{"formula": "rhombohedral F6 Rb1 U1", "sg": "#148", "xc": "SevenNet-0 (machine-learned potential)", "C44 [GPa]": 3.62, "ν_VRH": 0.292, "vL (polycrystal) [km/s]": 2.082, "polycrystalline transverse sound velocity [km/s]": 1.129, "Debye temperature from elastic constants [K]": 139.9}
{"formula": "MgMn2SSe2", "sg": "Imm2", "case": "on the lattice of MgZn2SSe2", "xc": "LDA", "net spin moment [Bohr magnetons per atom]": 1.64}